| crystal | symmetry | case | theory | remark | E$_b$,p (classical, CC diagram, q = -1 before capture) [eV] | Marcus barrier for valence-band hole capture by the -1 charge state [eV] |
|---|---|---|---|---|---|---|
| monoclinic HfO2 | P21/c | interstitial N, net spin 1 μB at charge 0 and 0 μB at charge -1 | HISS | the host also self-traps holes; such barriers missed their lab check, and real ones can be far lower | 0.57 | 0.28 |